Relaxed structures from a DFT study of Ga on Hf's site near the interface of amorphous HfO2 on amorphous InGa3Zn2O8

They can include metastable forms and reference structures, such as a clean host or a free molecule. Learned potentials proposed many of the starting structures, and made any amorphous part.

A periodic cell (Ga31Hf39In10O160Zn20, charge -1), relaxed in r2SCAN:
260
Lattice="11 0 0 0 11 0 0 0 25.96" pbc="T T T"
O 6.253 8.4 0.026
Ga 0.851 4.847 0.185
O 0.628 1.342 0.385
Ga 1.802 9.361 0.551
O 4.504 5.744 0.745
O 4.266 10.984 0.664
O 0.493 8.084 0.837
O 3.431 8.45 0.921
Zn 4.767 1.883 0.98
O 10.263 5.835 0.953
In 9.743 2.435 1.1
O 7.696 9.963 1.318
Zn 7.284 0.854 1.696
O 1.821 5.515 1.67
O 7.178 5.851 1.704
Zn 7.077 7.966 1.787
In 9.789 9.81 1.817
O 1.05 10.375 1.938
Ga 1.409 1.296 2.134
O 6.227 2.613 2.129
Zn 5.706 4.565 2.071
Ga 4.501 9.76 2.085
O 3.162 2.028 2.177
Ga 0.503 6.777 2.269
O 9.026 7.782 2.332
O 0.597 3.039 2.391
O 9.35 0.856 2.476
Ga 8.892 5.609 2.526
In 3.465 6.758 2.474
O 8.913 3.72 2.574
Zn 2.62 3.841 2.695
O 5.236 8.067 2.866
O 5.772 0.049 2.964
O 1.704 7.853 3.165
O 4.241 4.878 3.37
O 3.353 10.15 3.478
Zn 7.556 2.848 3.615
O 10.587 5.799 3.566
Zn 4.051 0.995 3.7
Ga 1.504 9.668 3.731
Ga 0.161 4.068 3.903
O 10.327 9.635 3.969
O 1.194 0.753 4.069
O 8.16 6.065 4.273
Ga 6.761 10.633 4.436
In 10.107 0.785 4.516
In 9.095 7.942 4.492
O 1.9 4.277 4.568
Ga 5.484 7.859 4.716
O 7.127 8.872 4.678
O 8.035 0.952 4.927
O 3.481 6.872 4.86
O 10.302 2.931 5.062
O 6.601 3.564 5.067
Ga 3.483 5.023 5.161
O 3.688 1.968 5.255
Ga 7.231 5.181 5.543
O 1.648 9.338 5.592
O 5.898 6.415 5.739
O 5.866 0.216 5.935
In 1.923 1.227 6.042
Zn 5.095 2.861 6.146
Ga 2.777 8.024 6.089
O 4.591 8.663 6.326
O 9.784 7.896 6.451
O 10.851 0.31 6.564
Zn 0.069 9.304 6.733
Ga 7.466 1.032 6.76
Ga 10.543 3.354 6.842
O 4.093 4.485 6.831
Ga 4.758 10.347 7.092
O 10.558 5.136 7.198
O 7.981 5.173 7.241
O 3.075 0.026 7.426
O 1.142 2.612 7.402
Zn 5.667 7.204 7.448
O 6.345 2.282 7.53
O 9.155 2.294 7.571
Ga 9.138 6.612 7.61
O 2.05 7.446 7.67
O 8.371 10.712 7.755
Zn 0.949 5.878 8.143
Ga 9.962 0.621 8.224
O 7.436 7.62 8.208
O 5.85 10.363 8.544
In 7.747 3.571 8.619
Ga 4.247 4.63 8.744
O 0.462 9.82 8.692
Ga 7.484 9.382 8.845
O 4.55 6.634 8.926
Ga 2.256 10.38 8.964
Zn 5.547 1.417 9.14
Zn 1.898 2.521 9.157
O 10.231 6.883 9.188
O 3.875 2.853 9.264
Ga 2.839 7.382 9.416
O 6.067 4.617 9.456
O 2.343 5.44 9.457
O 3.507 9.153 9.541
O 7.285 1.945 9.96
O 2.11 0.775 10.106
O 9.972 0.926 10.057
Ga 10.766 8.7 10.055
O 8.962 9.302 10.124
In 6.35 6.571 10.225
O 0.74 3.238 10.538
O 8.795 4.189 10.465
O 6.424 8.771 10.481
O 1.392 7.817 10.625
Ga 9.559 5.872 10.66
Ga 4.859 9.785 10.729
O 5.002 0.584 10.781
Ga 8.358 0.887 11.001
Ga 1.635 4.765 11.117
Zn 0.588 0.49 11.181
O 8.175 6.871 11.194
Zn 7.165 3.421 11.412
In 3.875 2.134 11.456
O 3.205 4.11 11.713
O 0.007 5.478 11.702
Ga 7.951 8.8 11.694
O 0.128 9.602 11.854
O 5.264 6.434 11.99
In 10.224 3.134 12.079
O 7.757 10.67 12.223
O 5.556 3.313 12.314
O 4.455 9.212 12.405
O 8.313 2.126 12.472
Ga 4.611 4.864 12.581
Ga 1.191 8.069 12.558
O 10.976 1.254 12.847
O 2.966 1.008 12.973
O 2.133 6.406 12.966
Zn 5.702 7.919 13.223
O 1.11 3.654 13.38
O 7.586 8.239 13.387
Zn 10.282 10.387 13.44
O 10.622 7.475 13.477
O 9.581 4.337 13.729
Zn 3.532 10.207 13.678
Hf 0.256 5.542 13.869
Hf 7.385 0.944 14.101
Hf 1.581 1.905 14.105
O 2.153 8.651 14.149
O 4.402 5.144 14.412
Zn 8.942 7.516 14.543
Hf 3.197 6.85 14.742
O 8.842 10.74 14.733
O 5.771 2.245 14.845
O 4.905 7.964 14.988
O 0.435 10.7 15.038
O 6.047 10.723 15.225
O 8.522 2.19 15.311
Ga 5.572 4.03 15.339
O 1.651 5.618 15.393
O 3.016 2.531 15.505
O 3.246 10.687 15.536
O 7.135 5.045 15.565
O 10.036 5.971 15.61
Hf 8.945 4.189 15.719
O 0.481 2.069 15.812
Hf 9.925 0.847 16.106
Hf 4.57 1.102 16.1
O 7.921 7.931 16.145
Hf 1.558 9.447 16.123
Hf 6.136 8.923 16.407
O 2.676 7.648 16.62
O 10.966 8.112 16.723
O 10.907 4.094 17.013
Hf 0.637 6.194 17.069
Hf 1.795 3.004 17.152
O 5.288 4.06 17.159
O 10.085 10.391 17.515
O 5.909 1.251 17.623
O 5.457 7.245 17.557
O 8.384 4.32 17.685
Hf 9.103 8.507 17.74
Hf 6.758 5.645 17.814
O 9.469 1.831 17.887
O 3.455 1.887 17.897
O 4.923 9.742 17.935
O 7.467 9.743 17.883
O 2.151 10.072 17.897
O 2.129 4.844 18.028
Hf 3.651 8.113 18.433
O 1.009 1.792 18.596
O 8.192 6.872 18.682
Hf 5.229 2.859 18.83
Hf 9.999 3.658 18.847
O 10.71 5.775 18.889
O 1.627 7.532 19.014
Hf 6.369 10.955 19.206
Hf 10.035 0.432 19.258
Hf 2.633 0.5 19.307
O 6.059 4.79 19.478
O 10.099 8.444 19.554
O 3.815 6.475 19.675
O 6.884 2.112 19.808
Hf 1.749 5.637 19.918
O 4.59 0.949 20
O 3.233 9.436 20.109
O 8.323 10.814 20.124
O 8.818 4.54 20.246
O 0.741 10.79 20.182
O 0.679 3.924 20.319
O 4.129 3.461 20.444
Hf 9.424 6.511 20.426
O 9.809 2.101 20.46
Hf 0.932 8.777 20.517
O 6.105 9.753 20.926
O 2.33 1.603 21.146
Hf 4.717 5.339 21.178
Hf 7.593 3.273 21.278
O 0.369 6.795 21.277
O 8.025 7.693 21.327
Hf 0.526 2.312 21.502
O 2.63 5.599 21.747
Hf 8.062 9.639 21.805
Hf 4.342 9.053 21.863
O 10.226 9.478 21.936
Hf 4.178 2.013 21.996
O 6.611 4.907 22.008
O 5.267 7.189 22.026
O 2.253 8.445 22.159
O 6.198 2.148 22.509
O 9.106 5.716 22.481
O 4.212 10.968 22.529
O 8.681 2.805 22.933
O 4.213 3.977 22.908
Hf 7.212 6.681 22.95
O 0.456 3.477 23.12
Hf 1.605 6.766 23.072
O 0.395 0.939 23.23
O 7.147 8.722 23.49
O 8.632 10.77 23.493
Hf 10.627 10.159 23.735
Hf 9.645 4.369 23.853
O 3.149 1.717 24.024
O 0.301 8.21 23.969
O 4.249 8.926 24.024
Hf 7.091 2.207 24.396
O 3.075 6.361 24.415
O 0.286 5.793 24.513
O 5.768 5.968 24.473
Hf 3.907 10.865 24.559
O 6.057 0.32 24.705
Hf 1.249 2.174 24.655
O 8.435 6.638 24.747
Hf 4.121 4.482 24.786
O 8.006 3.954 25.033
O 1.908 10.3 24.955
Hf 7.473 9.95 25.147
O 5.408 3.009 25.405
Hf 10.17 7.361 25.398
Hf 4.608 7.457 25.359
O 10.653 3.497 25.523
O 2.309 3.822 25.472
O 9.581 9.425 25.504
Zn 7.188 5.499 25.802
O 8.206 1.308 25.889

A periodic cell (Ga31Hf39In10O160Zn20, charge -1), relaxed in r2SCAN:
260
Lattice="11 0 0 0 11 0 0 0 25.96" pbc="T T T"
O 6.248 8.388 0.015
Ga 0.856 4.844 0.167
O 0.633 1.34 0.389
Ga 1.797 9.365 0.551
O 4.503 5.742 0.738
O 4.276 10.985 0.665
O 0.467 8.104 0.845
O 10.263 5.839 0.941
O 3.426 8.451 0.911
Zn 4.764 1.886 0.972
In 9.745 2.431 1.097
O 7.69 9.958 1.308
Zn 7.282 0.847 1.702
O 1.819 5.512 1.657
O 7.171 5.851 1.696
Zn 7.062 7.964 1.78
In 9.784 9.795 1.815
O 1.055 10.375 1.95
Ga 1.41 1.293 2.137
O 6.209 2.619 2.133
Zn 5.691 4.572 2.052
Ga 4.495 9.769 2.092
O 3.161 2.031 2.183
Ga 0.501 6.774 2.257
O 9.002 7.775 2.343
O 0.591 3.032 2.395
O 9.344 0.846 2.47
Ga 8.884 5.611 2.522
In 3.464 6.762 2.458
O 8.896 3.721 2.554
Zn 2.621 3.846 2.696
O 5.225 8.074 2.867
O 5.775 0.054 2.986
O 1.709 7.845 3.153
O 4.235 4.898 3.375
O 3.349 10.163 3.488
Zn 7.535 2.876 3.611
O 10.583 5.801 3.553
Zn 4.062 1.012 3.707
Ga 1.508 9.652 3.737
Ga 0.158 4.074 3.893
O 10.314 9.628 3.976
O 1.178 0.755 4.077
O 8.166 6.039 4.286
In 10.089 0.788 4.505
In 9.061 7.939 4.495
Ga 6.748 10.641 4.473
O 1.895 4.286 4.563
Ga 5.446 7.864 4.725
O 7.1 8.874 4.698
O 8.026 0.96 4.941
O 3.481 6.899 4.882
O 10.244 2.965 5.042
O 6.603 3.546 5.104
Ga 3.471 5.046 5.168
O 3.688 1.978 5.269
Ga 7.223 5.176 5.561
O 1.631 9.308 5.6
O 5.9 6.421 5.736
O 5.87 0.235 5.981
In 1.915 1.231 6.026
Ga 2.773 8.019 6.145
Zn 5.067 2.893 6.192
O 9.766 7.881 6.449
O 4.588 8.68 6.359
O 10.826 0.315 6.559
Zn 0.028 9.306 6.699
Ga 7.46 1.099 6.772
Ga 10.456 3.397 6.814
O 4.073 4.523 6.847
Ga 4.759 10.367 7.133
O 1.066 2.64 7.322
O 10.561 5.142 7.309
O 7.97 5.172 7.271
O 3.048 0.009 7.399
Zn 5.692 7.218 7.441
O 6.327 2.316 7.583
O 9.101 2.31 7.575
Ga 9.134 6.615 7.633
O 2.055 7.421 7.726
O 8.329 10.746 7.776
Ga 9.937 0.628 8.21
O 7.448 7.644 8.206
Zn 0.947 5.873 8.31
O 5.808 10.397 8.625
In 7.709 3.602 8.697
O 0.412 9.802 8.669
Ga 4.215 4.665 8.789
O 4.568 6.661 8.904
Ga 7.47 9.402 8.856
Ga 2.213 10.332 8.907
Zn 1.793 2.652 9.026
Zn 5.478 1.554 9.2
O 3.787 2.864 9.153
O 10.232 6.9 9.221
Ga 2.875 7.388 9.466
O 6.022 4.623 9.557
O 2.403 5.456 9.612
O 3.487 9.178 9.566
O 1.959 0.772 9.973
O 9.927 1.001 10.038
Ga 10.742 8.685 10.041
O 7.188 2.063 10.112
O 8.96 9.329 10.128
In 6.311 6.606 10.259
O 8.894 4.155 10.452
O 6.434 8.799 10.474
O 1.377 7.834 10.623
Ga 9.583 5.866 10.693
Ga 4.892 9.885 10.674
O 4.842 0.706 10.781
O 1.184 3.142 10.772
Ga 8.322 0.926 11.016
Zn 0.507 0.428 11.148
In 3.321 2 11.235
O 8.169 6.855 11.175
Ga 1.9 4.804 11.444
Zn 7.259 3.476 11.616
O 3.593 4.018 11.724
O 0.016 5.321 11.685
Ga 7.957 8.813 11.686
O 5.061 6.636 11.922
O 0.094 9.59 11.858
In 10.311 3.139 12.024
O 7.681 10.68 12.197
O 4.545 9.358 12.381
O 8.39 2.089 12.506
Ga 1.177 8.032 12.522
Ga 4.79 5.003 12.653
O 10.981 1.268 12.81
O 2.143 6.29 12.848
O 2.82 0.91 12.932
O 6.329 4.156 13.05
Zn 5.701 8.03 13.201
O 1.269 3.689 13.341
O 10.613 7.401 13.398
O 7.607 8.231 13.37
Zn 10.333 10.396 13.457
Zn 3.514 10.197 13.657
O 9.696 4.211 13.787
Hf 0.251 5.509 13.875
Hf 7.396 0.886 14.096
Hf 1.558 1.899 14.111
O 2.156 8.588 14.073
O 4.385 5.178 14.482
Zn 8.915 7.433 14.529
O 5.752 2.15 14.728
Hf 3.236 6.836 14.735
O 8.895 10.706 14.719
O 4.91 7.982 14.969
O 0.515 10.759 15.032
Ga 5.805 4.025 15.066
O 6.096 10.679 15.244
O 8.479 2.148 15.345
O 1.652 5.645 15.374
O 2.985 2.451 15.493
O 3.31 10.627 15.526
O 7.276 5.094 15.587
O 10.047 5.972 15.599
O 0.406 2.151 15.771
Hf 9.031 4.129 15.766
Hf 9.93 0.843 16.105
Hf 4.599 1.101 16.066
O 7.925 7.926 16.13
Hf 1.598 9.447 16.112
Hf 6.147 8.91 16.414
O 2.705 7.648 16.598
O 10.995 8.121 16.691
O 5.444 3.961 16.992
O 10.933 4.12 17.029
Hf 1.806 3.004 17.135
Hf 0.664 6.211 17.068
O 5.458 7.216 17.531
O 10.103 10.383 17.502
O 5.925 1.216 17.596
O 8.423 4.281 17.712
Hf 6.786 5.617 17.716
Hf 9.115 8.494 17.718
O 9.493 1.82 17.889
O 3.484 1.907 17.881
O 7.487 9.725 17.887
O 2.159 10.081 17.874
O 2.161 4.84 18.011
O 4.944 9.713 17.962
Hf 3.674 8.091 18.422
O 1.034 1.788 18.558
O 8.226 6.848 18.644
Hf 5.271 2.878 18.741
Hf 10.025 3.645 18.862
O 10.737 5.768 18.894
O 1.635 7.521 18.983
Hf 6.373 10.947 19.198
Hf 10.037 0.407 19.253
Hf 2.656 0.505 19.286
O 6.042 4.796 19.388
O 10.113 8.447 19.535
O 3.819 6.47 19.664
O 6.894 2.112 19.776
Hf 1.758 5.625 19.907
O 4.604 0.928 19.985
O 3.229 9.422 20.095
O 8.324 10.815 20.125
O 0.757 10.787 20.164
O 0.708 3.905 20.316
O 8.844 4.526 20.259
O 4.172 3.445 20.402
Hf 9.428 6.507 20.405
O 9.834 2.082 20.454
Hf 0.95 8.772 20.496
O 6.111 9.743 20.922
O 2.347 1.597 21.125
Hf 4.735 5.32 21.134
Hf 7.607 3.246 21.261
O 0.379 6.793 21.262
O 8.029 7.686 21.31
Hf 0.543 2.292 21.502
O 2.643 5.59 21.733
Hf 8.062 9.63 21.796
Hf 4.348 9.042 21.852
O 10.233 9.476 21.922
Hf 4.205 2.001 21.953
O 6.625 4.896 21.956
O 5.273 7.175 22.008
O 2.259 8.438 22.148
O 6.218 2.131 22.494
O 9.111 5.718 22.484
O 4.217 10.959 22.517
O 8.696 2.788 22.922
O 4.228 3.958 22.876
Hf 7.212 6.671 22.933
O 0.473 3.464 23.115
Hf 1.61 6.758 23.053
O 0.406 0.928 23.225
O 7.142 8.712 23.474
O 8.631 10.76 23.485
Hf 10.627 10.15 23.723
Hf 9.657 4.354 23.834
O 3.159 1.712 24.018
O 0.312 8.208 23.964
O 4.249 8.918 24.014
Hf 7.1 2.201 24.389
O 3.077 6.347 24.4
O 0.288 5.788 24.499
O 5.767 5.954 24.457
Hf 3.917 10.862 24.549
O 6.063 0.312 24.698
Hf 1.262 2.161 24.654
Hf 4.126 4.468 24.75
O 8.425 6.661 24.745
O 8.005 3.962 25.002
O 1.916 10.306 24.957
Hf 7.471 9.932 25.135
Hf 4.603 7.446 25.347
O 5.414 3.004 25.393
Hf 10.17 7.356 25.382
O 10.656 3.492 25.517
O 2.315 3.817 25.458
O 9.576 9.421 25.492
Zn 7.195 5.502 25.792
O 8.203 1.32 25.894

A periodic cell (Ga31Hf39In10O160Zn20, charge -1), relaxed in HSE06:
260
Lattice="11 0 0 0 11 0 0 0 25.96" pbc="T T T"
O 6.24 8.4 0.017
Ga 0.852 4.857 0.149
O 0.636 1.356 0.402
Ga 1.79 9.376 0.563
O 4.495 5.761 0.736
O 4.288 10.994 0.667
O 0.456 8.121 0.849
O 10.261 5.858 0.929
O 3.421 8.466 0.91
Zn 4.757 1.899 0.983
In 9.755 2.442 1.109
O 7.706 9.967 1.289
O 1.811 5.518 1.64
Zn 7.289 0.853 1.688
O 7.174 5.855 1.696
Zn 7.059 7.971 1.779
In 9.775 9.802 1.826
O 1.043 10.383 1.96
O 6.205 2.63 2.137
Zn 5.683 4.589 2.055
Ga 4.492 9.779 2.093
Ga 1.404 1.296 2.15
O 3.151 2.037 2.192
Ga 0.5 6.777 2.246
O 0.587 3.027 2.412
In 3.458 6.771 2.446
O 8.994 7.786 2.358
O 9.347 0.854 2.477
Ga 8.884 5.625 2.529
O 8.902 3.735 2.55
Zn 2.604 3.857 2.694
O 5.209 8.084 2.869
O 5.776 0.056 2.987
O 1.714 7.847 3.135
O 4.215 4.92 3.367
O 10.587 5.799 3.535
O 3.338 10.174 3.477
Zn 7.531 2.898 3.604
Zn 4.049 1.017 3.711
Ga 1.507 9.651 3.735
Ga 0.151 4.077 3.897
O 10.295 9.636 3.973
O 1.17 0.754 4.096
O 8.183 6.048 4.298
In 10.085 0.787 4.51
In 9.043 7.957 4.501
Ga 6.743 10.647 4.473
O 1.888 4.299 4.562
Ga 5.435 7.869 4.725
O 7.087 8.881 4.686
O 3.479 6.91 4.887
O 8.028 0.948 4.955
O 10.251 2.965 5.048
O 6.604 3.57 5.098
Ga 3.457 5.063 5.16
O 3.685 1.964 5.288
Ga 7.227 5.192 5.567
O 1.616 9.291 5.588
O 5.905 6.435 5.734
O 5.866 0.232 5.981
In 1.91 1.238 6.032
Ga 2.772 8.027 6.145
Zn 5.068 2.91 6.186
O 9.758 7.884 6.443
O 4.582 8.688 6.352
O 10.811 0.315 6.569
Zn 0.026 9.311 6.707
Ga 7.442 1.093 6.771
Ga 10.458 3.402 6.817
O 4.067 4.536 6.835
Ga 4.753 10.369 7.131
O 1.056 2.626 7.33
O 10.565 5.143 7.307
O 7.976 5.177 7.273
Zn 5.694 7.225 7.442
O 3.037 10.996 7.391
O 6.33 2.321 7.58
O 9.098 2.332 7.582
Ga 9.133 6.622 7.632
O 2.067 7.42 7.723
O 8.313 10.761 7.785
Ga 9.911 0.656 8.198
O 7.451 7.656 8.193
Zn 0.942 5.893 8.306
O 5.803 10.39 8.617
In 7.703 3.612 8.699
O 0.434 9.78 8.675
Ga 4.215 4.678 8.777
O 4.567 6.671 8.91
Ga 7.469 9.4 8.853
Ga 2.215 10.336 8.911
Zn 1.803 2.652 9.03
Zn 5.481 1.574 9.208
O 3.789 2.883 9.159
O 10.226 6.894 9.224
O 6.021 4.647 9.528
Ga 2.873 7.393 9.463
O 2.405 5.459 9.608
O 3.478 9.181 9.58
O 1.962 0.776 9.974
O 9.915 0.988 10.026
Ga 10.747 8.68 10.039
O 7.186 2.083 10.12
O 8.963 9.316 10.122
In 6.299 6.606 10.269
O 8.893 4.156 10.452
O 6.433 8.799 10.467
O 1.377 7.82 10.627
Ga 9.578 5.861 10.694
Ga 4.892 9.888 10.669
O 4.826 0.706 10.767
O 1.175 3.149 10.774
Ga 8.321 0.946 11.015
Zn 0.494 0.423 11.13
In 3.32 1.998 11.237
O 8.16 6.852 11.154
Ga 1.898 4.806 11.432
Zn 7.301 3.496 11.639
O 3.578 4.007 11.738
O 0.011 5.32 11.689
Ga 7.955 8.823 11.67
O 5.075 6.613 11.938
O 0.1 9.58 11.851
In 10.334 3.141 12.049
O 7.684 10.695 12.187
O 4.562 9.362 12.376
O 8.418 2.092 12.507
Ga 1.176 8.019 12.521
Ga 4.783 4.984 12.662
O 0.003 1.264 12.803
O 2.141 6.28 12.849
O 2.836 0.921 12.935
O 6.31 4.125 13.056
Zn 5.712 8.029 13.198
O 7.62 8.234 13.346
O 1.258 3.679 13.355
O 10.622 7.394 13.404
Zn 10.36 10.406 13.457
Zn 3.514 10.194 13.645
O 9.697 4.216 13.792
Hf 0.261 5.504 13.878
Hf 7.407 0.881 14.102
Hf 1.566 1.889 14.118
O 2.161 8.579 14.067
O 4.389 5.172 14.49
Zn 8.921 7.442 14.52
Hf 3.243 6.834 14.737
O 8.911 10.714 14.712
O 5.765 2.144 14.751
O 4.921 7.971 14.968
O 0.53 10.758 15.042
Ga 5.805 4.02 15.079
O 6.111 10.677 15.249
O 8.497 2.141 15.348
O 1.658 5.654 15.375
O 2.989 2.435 15.501
O 3.319 10.62 15.522
O 7.28 5.075 15.602
O 10.06 5.958 15.604
O 0.415 2.147 15.775
Hf 9.041 4.122 15.773
Hf 9.941 0.838 16.108
Hf 4.608 1.089 16.072
O 7.942 7.935 16.126
Hf 1.616 9.438 16.115
Hf 6.155 8.897 16.42
O 2.723 7.651 16.596
O 0.008 8.111 16.7
O 5.453 3.958 17.01
O 10.938 4.108 17.035
Hf 1.812 2.991 17.139
Hf 0.661 6.194 17.068
O 5.476 7.205 17.535
O 10.096 10.375 17.502
O 5.925 1.206 17.606
O 8.436 4.276 17.718
Hf 6.79 5.593 17.729
Hf 9.121 8.486 17.72
O 9.511 1.814 17.891
O 3.492 1.901 17.882
O 7.486 9.707 17.892
O 2.177 10.067 17.874
O 2.155 4.833 18.008
O 4.953 9.696 17.96
Hf 3.683 8.078 18.426
O 1.05 1.767 18.553
O 8.237 6.838 18.645
Hf 5.275 2.862 18.753
Hf 10.035 3.638 18.872
O 10.747 5.756 18.904
O 1.648 7.511 18.987
Hf 6.377 10.934 19.198
Hf 10.05 0.402 19.251
Hf 2.662 0.495 19.286
O 6.064 4.767 19.408
O 10.119 8.431 19.537
O 3.823 6.444 19.654
O 6.893 2.1 19.79
Hf 1.761 5.618 19.905
O 4.606 0.923 19.984
O 3.246 9.407 20.094
O 8.333 10.805 20.116
O 0.769 10.771 20.154
O 0.721 3.892 20.314
O 8.86 4.515 20.273
O 9.866 2.067 20.448
O 4.182 3.439 20.412
Hf 9.431 6.504 20.405
Hf 0.955 8.761 20.494
O 6.119 9.746 20.923
O 2.354 1.585 21.124
Hf 4.727 5.319 21.143
Hf 7.578 3.268 21.261
O 0.385 6.789 21.263
O 8.039 7.686 21.316
Hf 0.557 2.284 21.506
O 2.644 5.597 21.732
Hf 8.07 9.629 21.79
Hf 4.357 9.049 21.856
O 10.24 9.478 21.92
Hf 4.206 1.998 21.959
O 6.613 4.913 21.967
O 5.268 7.18 22
O 2.263 8.439 22.14
O 6.212 2.15 22.506
O 9.101 5.723 22.495
O 4.23 10.963 22.528
O 8.683 2.796 22.907
O 4.218 3.959 22.878
Hf 7.207 6.683 22.934
Hf 1.613 6.769 23.05
O 0.473 3.454 23.118
O 0.411 0.929 23.234
O 7.123 8.726 23.456
O 8.639 10.747 23.483
Hf 10.631 10.151 23.719
Hf 9.663 4.342 23.817
O 3.157 1.709 24.023
O 0.327 8.217 23.968
O 4.243 8.926 24.015
Hf 7.093 2.225 24.398
O 3.077 6.355 24.401
O 0.282 5.795 24.488
O 5.761 5.971 24.461
Hf 3.924 10.867 24.557
O 6.082 0.324 24.709
Hf 1.265 2.164 24.664
Hf 4.123 4.483 24.745
O 8.414 6.72 24.747
O 8.004 3.993 24.974
O 1.928 10.32 24.978
Hf 7.475 9.924 25.121
O 5.408 3.023 25.399
O 2.312 3.826 25.448
Hf 10.174 7.366 25.378
Hf 4.598 7.457 25.35
O 10.655 3.5 25.52
O 9.584 9.428 25.485
Zn 7.212 5.53 25.785
O 8.211 1.374 25.904
